First-principles data

HSE06, as a correction to r2SCAN+rVV10 run on Ag2GeSeS2 in Cmc2_1, #36, (100) facet finished: HSE06-calculated ionization energy (IE) = 6.06 eV, HSE06 electron affinity of the most stable surface = 4.59 eV
HSE06, as a correction to r2SCAN+U run on CaLaNiTaO6 in P2_1, #4, (102) facet, against: GaAs (remark: about 1.3 eV more on a face of like energy) finished: HSE06-calculated ionization energy (IE) = 5.89 eV, electron affinity (EA) from the HSE06 hybrid functional = 0.60 eV
HSE06, as a correction to r2SCAN+rVV10 run on Cd5(SH)S4Cl in Pmn21, (010) surface finished: HSE06-calculated ionization energy (IE) = 8.13 eV, HSE06 electron affinity of the most stable surface = 5.71 eV
HSE06, as a correction to r2SCAN run on lanthanum orthotantalate in P2/c, #13, (010) facet, against: GaN finished: HSE06-calculated ionization energy (IE) = 7.89 eV, electron affinity (EA) from the HSE06 hybrid functional = 2.32 eV
HSE06, as a correction to r2SCAN+rVV10 run on Cs2Rb3Na2Ag8V5O20 in C2, #5, (100) facet, against: CdTe finished: HSE06-calculated ionization energy (IE) = 6.07 eV, electron affinity (EA) from the HSE06 hybrid functional = 2.93 eV
HSE06, as a correction to r2SCAN+rVV10 run on mercury hydroxyfluoride in P2_12_12_1, #19, (010) facet finished: HSE06-calculated ionization energy (IE) = 7.60 eV, HSE06 electron affinity of the most stable surface = 4.90 eV
HSE06, as a correction to r2SCAN+rVV10 run on Cs6As2Se7 in P21/m, (010) surface finished: HSE06-calculated ionization energy (IE) = 3.59 eV, HSE06 electron affinity of the most stable surface = 1.70 eV
HSE06, as a correction to r2SCAN+rVV10 run on AgNb2F12 in P-1, #2, (001) facet finished: HSE06-calculated ionization energy (IE) = 10.66 eV, HSE06 electron affinity of the most stable surface = 7.42 eV
HSE06, as a correction to r2SCAN+rVV10 run on cupric chromate in P2_1/m, #11, (001) facet finished: HSE06-calculated ionization energy (IE) = 9.52 eV, HSE06 electron affinity of the most stable surface = 6.72 eV
HSE06, as a correction to r2SCAN+rVV10 run on Li2CdSiSe4 in Pmn21, (010) surface, atoms: as cut, against: water finished: HSE06-calculated ionization energy (IE) = 5.82 eV, electron affinity (EA) from the HSE06 hybrid functional = 2.65 eV
HSE06, as a correction to r2SCAN+rVV10 run on scandium(III) chromate in P-1, #2, (10-3) facet finished: HSE06-calculated ionization energy (IE) = 9.24 eV, HSE06 electron affinity of the most stable surface = 5.50 eV
HSE06, as a correction to r2SCAN+rVV10 run on NaLiCdSnS4 in P2/m, #10, (112) facet finished: HSE06-calculated ionization energy (IE) = 5.88 eV, electron affinity (EA) from the HSE06 hybrid functional = 4.55 eV
HSE06, as a correction to r2SCAN+rVV10 run on Pb2UO5 in Immm, #71, (011) facet finished: HSE06-calculated ionization energy (IE) = 6.25 eV, electron affinity (EA) from the HSE06 hybrid functional = 3.05 eV
HSE06, as a correction to r2SCAN+rVV10 run on BaSrGaSbO6 in F-43m, (100) surface, against: water (remark: from the mean of two faces 2.4 eV apart; about 1.9 eV more on a face of like energy) finished: HSE06-calculated ionization energy (IE) = 5.82 eV, electron affinity (EA) from the HSE06 hybrid functional = 3.19 eV
HSE06, as a correction to r2SCAN run on calcium metatantalate in Pbcn, #60, (100) facet, against: InP finished: HSE06-calculated ionization energy (IE) = 4.81 eV, electron affinity (EA) from the HSE06 hybrid functional = -1.22 eV
HSE06, as a correction to r2SCAN+rVV10 run on lithium hexafluorostannate in P-31m, #162, (0001) facet, against: Si finished: HSE06-calculated ionization energy (IE) = 11.66 eV, electron affinity (EA) from the HSE06 hybrid functional = 3.94 eV
HSE06, as a correction to r2SCAN+rVV10 run on T2-MgAl2C2, (11-20) facet, against: water finished: HSE06-calculated ionization energy (IE) = 4.92 eV, electron affinity (EA) from the HSE06 hybrid functional = 2.40 eV
HSE06, as a correction to r2SCAN+rVV10 run on BaZn3O4 in P2_1/m, #11, (100) facet finished: HSE06-calculated ionization energy (IE) = 3.78 eV, electron affinity (EA) from the HSE06 hybrid functional = 0.48 eV
HSE06, as a correction to r2SCAN run on Sc2HfO5 in C2/c, #15, (10-1) facet, against: GaAs (remark: about 0.6 eV less on a face of like energy) finished: HSE06-calculated ionization energy (IE) = 7.99 eV, electron affinity (EA) from the HSE06 hybrid functional = 2.15 eV
HSE06, as a correction to r2SCAN+rVV10 run on KCuSnSe3 in C2/c, #15, (001) facet, against: TiO2 finished: HSE06-calculated ionization energy (IE) = 4.44 eV, electron affinity (EA) from the HSE06 hybrid functional = 3.54 eV
HSE06, as a correction to r2SCAN+rVV10 run on Zn4Ga7O4N7HF in Pmn2_1, #31, (010) facet finished: HSE06-calculated ionization energy (IE) = 9.58 eV, HSE06 electron affinity of the most stable surface = 7.10 eV